DFT results

Crystal & Space group & System & Functional & Remark & Result \\
\hline
diamond cubic Si & Fd-3m & Ir on Si's site, charge -1, no free-carrier scattering & r2SCAN + T-matrix and Boltzmann transport & this method missed its lab check on dopants that give free carriers; rough, as its electronic state depends on the k-points & lattice thermal conductivity at 300 K (1e17 defects/cm³) 160 W/(m K); lattice thermal conductivity at 300 K (1e18 defects/cm³) 140 W/(m K); lattice thermal conductivity at 300 K (1e19 defects/cm³) 94.4 W/(m K); lattice thermal conductivity at 300 K (1e20 defects/cm³) 37.8 W/(m K) \\
4H-SiC & - & rhodium at the carbon position, 4H, C(k) site, q = -1, off-center Rh, no phonon-carrier scattering, n$_{def}$ = 1×10²⁰ cm⁻³, orientational average & PBEsol (partly with r2SCAN force constants) + T-matrix and Boltzmann transport & the same calculation in r2SCAN missed its lab check on dopants that give free carriers; the defect's scattering is probably a little low; from a small supercell, whose images affect the defect strongly & lattice thermal conductivity at 300 K (with only the defect's force-constant change) 223 W/(m K) \\
wurtzite AlN & - & cobalt at the aluminum position, q = +1, S = 5/2, n$_{def}$ = 1×10²⁰ cm⁻³, without phonon–carrier scattering, orientational average & PBEsol (partly with r2SCAN force constants) + T-matrix and Boltzmann transport & the same calculation in r2SCAN missed its lab check on dopants that give free carriers; leaves out scattering by the defect's spin or reorientation & lattice thermal conductivity at 300 K (with only the defect's mass change) 200 W/(m K) \\
cubic diamond (C) & - & calcium substitutional, neutral charge state & r2SCAN + T-matrix and Boltzmann transport & this method missed its lab check; rough, as it's largely extrapolated to long waves; rough, as its electronic state depends on the k-points; sensitive to a small gap between the defect's levels & lattice thermal conductivity at 300 K (1e21 defects/cm³) 157 W/(m K) \\
bixbyite In$_2$O$_3$ & - & phosphorus at the oxygen position, defect charge +3, off-center P resembling an interstitial next to a vacancy, scattering by free carriers excluded, 1e20 defects per cm³ & HSE06 (partly with r2SCAN force constants) + T-matrix and Boltzmann transport & the same calculation in r2SCAN missed its lab check on dopants that give free carriers; the defect's scattering is probably a little low & lattice thermal conductivity at 300 K (with only the defect's force-constant change) 7.74 W/(m K) \\
wurtzite GaN & - & chlorine interstitial, +1 charge state, 1 × 10²⁰ defects per cm³, excluding scattering by free carriers, isotropic average & PBEsol (partly with r2SCAN force constants) + T-matrix and Boltzmann transport & the same calculation in r2SCAN missed its lab check on dopants that give free carriers; the defect's scattering is probably a little low & lattice thermal conductivity at 300 K (free paths limited by boundaries to 20 nm) 14.6 W/(m K); lattice thermal conductivity at 300 K (free paths limited by boundaries to 100 nm) 28.5 W/(m K); lattice thermal conductivity at 300 K (free paths limited by boundaries to 1000 nm) 44.5 W/(m K) \\
wurtzite BeO & - & boron at the oxygen position, q = -3, w/o free-carrier scattering, directional avg. & r2SCAN + T-matrix and Boltzmann transport & this method missed its lab check on dopants that give free carriers; the defect's scattering is probably a little low & lattice thermal conductivity at 300 K (1e17 defects/cm³) 353 W/(m K); lattice thermal conductivity at 300 K (1e18 defects/cm³) 345 W/(m K); lattice thermal conductivity at 300 K (1e19 defects/cm³) 285 W/(m K); lattice thermal conductivity at 300 K (1e20 defects/cm³) 136 W/(m K); lattice thermal conductivity at 300 K (1e21 defects/cm³) 47.0 W/(m K) \\
zinc-blende GaAs & F-43m & interstitial Cl, charge +1, no free-carrier scattering, 1e20 defects/cm³ & PBEsol (partly with r2SCAN force constants) + T-matrix and Boltzmann transport & the same calculation in r2SCAN missed its lab check on dopants that give free carriers; the defect's scattering is probably a little low; from a small supercell, whose images affect the defect strongly; rough, as an atom is too loosely held to be harmonic & lattice thermal conductivity at 300 K (with only the defect's force-constant change, as if it had no mass) 21.4 W/(m K) \\
zincblende ZnSe & F$\bar{4}$3m, no. 216 & iron interstitial, defect charge +1, spin moment 3 μ$_B$, concentration 1·10²⁰ cm⁻³, neglecting scattering by free electrons and holes & HSE06 (partly with r2SCAN force constants) + T-matrix and Boltzmann transport & the same calculation in r2SCAN missed its lab check on dopants that give free carriers; the defect's scattering is probably a little low; leaves out scattering by the defect's spin or reorientation & lattice thermal conductivity at 300 K (free paths limited by boundaries to 20 nm) 3.54 W/(m K); lattice thermal conductivity at 300 K (free paths limited by boundaries to 100 nm) 6.60 W/(m K); lattice thermal conductivity at 300 K (free paths limited by boundaries to 1000 nm) 10.7 W/(m K) \\
rutile SnO2 & P42/mnm & interstitial Ni, charge +2, 2 unpaired electrons, no free-carrier scattering, averaged over directions & PBEsol (partly with r2SCAN force constants) + T-matrix and Boltzmann transport & the same calculation in r2SCAN missed its lab check on dopants that give free carriers; the defect's scattering is probably a little low; leaves out scattering by the defect's spin or reorientation & lattice thermal conductivity at 300 K (1e17 defects/cm³) 38.3 W/(m K); lattice thermal conductivity at 300 K (1e18 defects/cm³) 38.2 W/(m K); lattice thermal conductivity at 300 K (1e19 defects/cm³) 36.6 W/(m K); lattice thermal conductivity at 300 K (1e20 defects/cm³) 27.6 W/(m K); lattice thermal conductivity at 300 K (1e21 defects/cm³) 13.0 W/(m K) \\
wurtzite ZnO & P6$_3$mc, no. 186 & ruthenium at the zinc position, +2 charge state, 1 × 10²⁰ defects per cm³, excluding scattering by free carriers, isotropic average & r2SCAN + T-matrix and Boltzmann transport & this method missed its lab check on dopants that give free carriers; the defect's scattering is probably a little low & lattice thermal conductivity at 300 K (free paths limited by boundaries to 20 nm) 8.67 W/(m K); lattice thermal conductivity at 300 K (free paths limited by boundaries to 100 nm) 14.8 W/(m K); lattice thermal conductivity at 300 K (free paths limited by boundaries to 1000 nm) 21.4 W/(m K) \\
beta-Ga$_2$O$_3$ & C2/m, no. 12 & iron interstitial, q = +3, S = 5/2, n$_{def}$ = 1×10²⁰ cm⁻³, without phonon–carrier scattering, orientational average & PBEsol (partly with r2SCAN force constants) + T-matrix and Boltzmann transport & the same calculation in r2SCAN missed its lab check on dopants that give free carriers; the defect's scattering is probably a little low; leaves out scattering by the defect's spin or reorientation; rough, as a distortion around the defect is nearly unstable & lattice thermal conductivity at 300 K (free paths limited by boundaries to 20 nm) 4.21 W/(m K); lattice thermal conductivity at 300 K (free paths limited by boundaries to 100 nm) 6.00 W/(m K); lattice thermal conductivity at 300 K (free paths limited by boundaries to 1000 nm) 8.68 W/(m K) \\
beta-Si3N4 & P63/m & interstitial Au, charge +1, no free-carrier scattering, averaged over directions & r2SCAN + T-matrix and Boltzmann transport & this method missed its lab check on dopants that give free carriers; the defect's scattering is probably a little low; this method makes the pure crystal's conductivity far too high & lattice thermal conductivity at 300 K (1e17 defects/cm³) 204 W/(m K); lattice thermal conductivity at 300 K (1e18 defects/cm³) 199 W/(m K); lattice thermal conductivity at 300 K (1e19 defects/cm³) 176 W/(m K); lattice thermal conductivity at 300 K (1e20 defects/cm³) 117 W/(m K); lattice thermal conductivity at 300 K (1e21 defects/cm³) 39.4 W/(m K) \\
MgO & Fm$\bar{3}$m, no. 225 & bismuth at the magnesium position, charge state +3, free-carrier scattering neglected, defect concentration 1 × 10²⁰ cm⁻³ & PBEsol (partly with r2SCAN force constants) + T-matrix and Boltzmann transport & the same calculation in r2SCAN missed its lab check on dopants that give free carriers & lattice thermal conductivity at 300 K (with only the defect's mass change) 41.6 W/(m K) \\
monoclinic HfO2 & P21/c & interstitial Cu, charge +1, no free-carrier scattering, 1e20 defects/cm³, averaged over directions & PBEsol (partly with r2SCAN force constants) + T-matrix and Boltzmann transport & the same calculation in r2SCAN missed its lab check on dopants that give free carriers; the defect's scattering is probably a little low; the host's anharmonic force constants fit less well than usual & lattice thermal conductivity at 300 K (free paths limited by boundaries to 20 nm) 4.87 W/(m K); lattice thermal conductivity at 300 K (free paths limited by boundaries to 100 nm) 7.41 W/(m K); lattice thermal conductivity at 300 K (free paths limited by boundaries to 1000 nm) 10.2 W/(m K) \\
hexagonal InN & - & N vacancy, +1 charge state, 1 × 10²⁰ defects per cm³, excluding scattering by free carriers, isotropic average & r2SCAN + T-matrix and Boltzmann transport & this method missed its lab check on dopants that give free carriers; the defect's scattering is probably a little low; a lower structure may have been missed; this charge state may not be the stable one & lattice thermal conductivity at 300 K (free paths limited by boundaries to 20 nm) 9.17 W/(m K); lattice thermal conductivity at 300 K (free paths limited by boundaries to 100 nm) 17.0 W/(m K); lattice thermal conductivity at 300 K (free paths limited by boundaries to 1000 nm) 25.7 W/(m K) \\
cubic BAs & - & iron interstitial, defect charge +1, spin moment 3 μ$_B$, concentration 1·10²⁰ cm⁻³, neglecting scattering by free electrons and holes & r2SCAN + T-matrix and Boltzmann transport & this method missed its lab check on dopants that give free carriers; leaves out scattering by the defect's spin or reorientation; rough, as its electronic state depends on the k-points & lattice thermal conductivity at 300 K (with only the defect's force-constant change, as if it had no mass) 164 W/(m K) \\
zincblende ZnTe & - & boron at the zinc position, charge state +1, free-carrier scattering neglected, defect concentration 1 × 10²⁰ cm⁻³ & r2SCAN + T-matrix and Boltzmann transport & this method missed its lab check on dopants that give free carriers; the defect's scattering is probably a little low & lattice thermal conductivity at 300 K (free paths limited by boundaries to 20 nm) 2.54 W/(m K); lattice thermal conductivity at 300 K (free paths limited by boundaries to 100 nm) 5.11 W/(m K); lattice thermal conductivity at 300 K (free paths limited by boundaries to 1000 nm) 9.97 W/(m K) \\
ZnInGaO$_4$ & R3m, no. 160 & arsenic at the oxygen position, ordered cell, site: O (nearest neighbors 1 Ga, 3 Zn), charge state: -1, carrier scattering excluded, directional avg. & r2SCAN + T-matrix and Boltzmann transport & this method missed its lab check on dopants that give free carriers; the defect's scattering is probably a little low; the change in the bonds probably reaches beyond the atoms calculated; the real, disordered material conducts heat much less well & lattice thermal conductivity at 300 K (1e17 defects/cm³) 24.0 W/(m K); lattice thermal conductivity at 300 K (1e18 defects/cm³) 23.8 W/(m K); lattice thermal conductivity at 300 K (1e19 defects/cm³) 22.4 W/(m K); lattice thermal conductivity at 300 K (1e20 defects/cm³) 17.1 W/(m K); lattice thermal conductivity at 300 K (1e21 defects/cm³) 9.51 W/(m K) \\
zincblende Ge$_{0.5}$Si$_{0.5}$ & - & strontium at the silicon position, ordered structure, neutral defect, Sr relaxed off-site, resembling an interstitial–vacancy pair, defect concentration 1×10²⁰ cm⁻³ & r2SCAN + T-matrix and Boltzmann transport & this method missed its lab check; rough, as its electronic state depends on the k-points; the real, disordered material conducts heat much less well; rough, as an atom is too loosely held to be harmonic; sensitive to a small gap between the defect's levels & lattice thermal conductivity at 300 K (with only the defect's mass change) 75.9 W/(m K); lattice thermal conductivity at 300 K (with only the defect's force-constant change) 29.1 W/(m K) \\
alpha-Al2O3 & R-3c & interstitial Co, charge +1, 2 unpaired electrons, no free-carrier scattering, 1e20 defects/cm³, averaged over directions & HSE06 (partly with r2SCAN force constants) + T-matrix and Boltzmann transport & the same calculation in r2SCAN missed its lab check on dopants that give free carriers; the defect's scattering is probably a little low; leaves out scattering by the defect's spin or reorientation & lattice thermal conductivity at 300 K (with only the defect's force-constant change, as if it had no mass) 31.2 W/(m K) \\
zinc-blende AlP & F-43m & interstitial Zn, charge +2, no free-carrier scattering & r2SCAN + T-matrix and Boltzmann transport & this method missed its lab check on dopants that give free carriers; the defect's scattering is probably a little low & lattice thermal conductivity at 300 K (1e17 defects/cm³) 105 W/(m K); lattice thermal conductivity at 300 K (1e18 defects/cm³) 103 W/(m K); lattice thermal conductivity at 300 K (1e19 defects/cm³) 86.0 W/(m K); lattice thermal conductivity at 300 K (1e20 defects/cm³) 43.9 W/(m K); lattice thermal conductivity at 300 K (1e21 defects/cm³) 16.1 W/(m K) \\
zincblende InAs & F$\bar{4}$3m, no. 216 & zinc interstitial, q = +2, without phonon-carrier scattering & r2SCAN + T-matrix and Boltzmann transport & this method missed its lab check on dopants that give free carriers; the defect's scattering is probably a little low; the host's gap nearly or wholly closes in this functional & lattice thermal conductivity at 300 K (1e17 defects/cm³) 24.1 W/(m K); lattice thermal conductivity at 300 K (1e18 defects/cm³) 23.9 W/(m K); lattice thermal conductivity at 300 K (1e19 defects/cm³) 21.9 W/(m K); lattice thermal conductivity at 300 K (1e20 defects/cm³) 14.8 W/(m K); lattice thermal conductivity at 300 K (1e21 defects/cm³) 7.20 W/(m K) \\
GaSb-I & - & tungsten at the gallium position, defect charge +1, spin moment 2 μ$_B$, concentration 1·10²⁰ cm⁻³, neglecting scattering by free electrons and holes & PBEsol (partly with r2SCAN force constants) + T-matrix and Boltzmann transport & the same calculation in r2SCAN missed its lab check on dopants that give free carriers; the defect's scattering is probably a little low; leaves out scattering by the defect's spin or reorientation; the host's gap nearly or wholly closes in this functional & lattice thermal conductivity at 300 K (with only the defect's force-constant change) 17.3 W/(m K) \\
diamond-cubic Ge & - & niobium substitutional, 1 × 10²⁰ cm⁻³ neutral defects, each with 1 unpaired electron and Nb off the site, effectively an interstitial with an adjacent vacancy & HSE06 (partly with r2SCAN force constants) + T-matrix and Boltzmann transport & the same calculation in r2SCAN missed its lab check; leaves out scattering by the defect's spin or reorientation; rough, as its electronic state depends on the k-points & lattice thermal conductivity at 300 K (free paths limited by boundaries to 20 nm) 5.16 W/(m K); lattice thermal conductivity at 300 K (free paths limited by boundaries to 100 nm) 8.45 W/(m K); lattice thermal conductivity at 300 K (free paths limited by boundaries to 1000 nm) 14.2 W/(m K) \\
monoclinic ZrO$_2$ & - & carbon at the oxygen position, threefold-coordinated O site, -2 charge state, free-carrier scattering neglected, directionally averaged & PBEsol (partly with r2SCAN force constants) + T-matrix and Boltzmann transport & the same calculation in r2SCAN missed its lab check on dopants that give free carriers; the defect's scattering is probably a little low; the host's anharmonic force constants fit less well than usual & lattice thermal conductivity at 300 K (1e17 defects/cm³) 10.7 W/(m K); lattice thermal conductivity at 300 K (1e18 defects/cm³) 10.7 W/(m K); lattice thermal conductivity at 300 K (1e19 defects/cm³) 10.5 W/(m K); lattice thermal conductivity at 300 K (1e20 defects/cm³) 9.37 W/(m K); lattice thermal conductivity at 300 K (1e21 defects/cm³) 5.86 W/(m K) \\